First-principles data

## Sn_5 on Si(100)-(2×1) fully terminated by H at one H per dimer atom, most stable configuration found, no reaction with the surface
rev-vdW-DF2 results
remark: the same calculation in r2SCAN+rVV10 missed its lab check; rests on an intact structure that is metastable against reacting with the surface; the program warned about an electronic state
average energy per atom needed to remove all atoms of the cluster from the surface to vacuum as free atoms: 2.58 eV

## Nb_4/β-Si₃N₄(101̄0) with surface NH₂ and NH densities of 4.5 and 4.5 nm⁻², respectively, most stable configuration found, no reaction with the surface
rev-vdW-DF2 results
remark: the same calculation in r2SCAN+rVV10 missed its lab check; rests on an intact structure that is metastable against reacting with the surface; the program warned about an electronic state
average energy per atom needed to remove all atoms of the cluster from the surface to vacuum as free atoms: 4.52 eV

## supported Mn6 cluster on the bare (101̄0) facet of ZnO in the wurtzite (B4) structure, most stable configuration found, no reaction with the surface
r²SCAN+rVV10 results
remark: this method missed its lab check; a larger cell may hold a lower, longer shape
average energy per atom needed to remove all atoms of the cluster from the surface to vacuum as free atoms: 2.61 eV

## a 4-atom Sb cluster on 4H-SiC(0001), with one H on each top Si atom, lowest form found, unreacted with the surface
PBEsol results
remark: the same calculation in r2SCAN+rVV10 missed its lab check
average energy per atom needed to remove all atoms of the cluster from the surface to vacuum as free atoms: 2.66 eV
energy required to break up into separate 2- and 2-atom clusters on the surface: 3.49 eV

## a 4-atom Sn cluster on a free monolayer of MoS2, with one top S in 16 missing, lowest form found, unreacted with the surface
HSE06+D3(BJ)//r²SCAN+rVV10 results
remark: the same calculation in r2SCAN+rVV10 missed its lab check; the flat form isn't level
average energy per atom needed to remove all atoms of the cluster from the surface to vacuum as free atoms: 3.30 eV

## Sn4 cluster on Ir(111), most stable configuration found, no reaction with the surface
PBEsol results
remark: the same calculation in r2SCAN+rVV10 missed its lab check; the program warned about an electronic state
average energy per atom needed to remove all atoms of the cluster from the surface to vacuum as free atoms: 5.01 eV

## supported Co_6 cluster on a single layer of MoTe₂, most stable configuration found, no reaction with the surface
HSE06+D3(BJ)//r²SCAN+rVV10 results
remark: the same calculation in r2SCAN+rVV10 missed its lab check; a larger cell may hold a lower, longer shape; rests on an intact structure that is metastable against reacting with the surface; the flat form isn't level
average energy per atom needed to remove all atoms of the cluster from the surface to vacuum as free atoms: 2.08 eV

## supported Co cluster (2 atoms) on clean TiO₂(110) in the rutile structure, most stable configuration found, no reaction with the surface
HSE06+D3(BJ)//r²SCAN+rVV10 results
remark: the same calculation in r2SCAN+rVV10 missed its lab check; an atom lies within the surface; the lowest form lies wholly beneath the top layer; another search's cluster is lower in this method; depends on the slab's thickness
average energy per atom needed to remove all atoms of the cluster from the surface to vacuum as free atoms: 2.15 eV

## adsorbed Ta2 cluster on an α-cristobalite SiO₂(101) slab with areal densities of 2.4 nm⁻² for OSi(CH3)3 and 2.4 nm⁻² for OH, most stable configuration found, no reaction with the surface
HSE06+D3(BJ)//r²SCAN+rVV10 results
remark: the same calculation in r2SCAN+rVV10 missed its lab check; may include a change of the surface itself; an atom lies within the surface; rests on an intact structure that is metastable against reacting with the surface; the flat form isn't level
average energy per atom needed to remove all atoms of the cluster from the surface to vacuum as free atoms: 2.94 eV

## Nb_4 on hydroxylated monoclinic HfO₂(1̄11), terminal OH density 2.3 nm⁻², bridging OH density 2.3 nm⁻², most stable configuration found, no reaction with the surface
rev-vdW-DF2 results
remark: the same calculation in r2SCAN+rVV10 missed its lab check; rests on an intact structure that is metastable against reacting with the surface; the program warned about an electronic state
average energy per atom needed to remove all atoms of the cluster from the surface to vacuum as free atoms: 5.01 eV

## a 4-atom Co cluster on bare monoclinic ZrO2(-111), lowest form found, unreacted with the surface
r²SCAN+rVV10 results
remark: this method missed its lab check
average energy per atom needed to remove all atoms of the cluster from the surface to vacuum as free atoms: 3.07 eV
energy required to break up into separate 2- and 2-atom clusters on the surface: 1.35 eV

## Nb_4 on NH-terminated TiN(111), NH filling every site of the next N layer, most stable configuration found, no reaction with the surface
PBEsol results
remark: the same calculation in r2SCAN+rVV10 missed its lab check; a much lower form may have been missed; a larger cell may hold a lower, longer shape; rests on an intact structure that is metastable against reacting with the surface; the program warned about an electronic state; an idealized termination
average energy per atom needed to remove all atoms of the cluster from the surface to vacuum as free atoms: 6.03 eV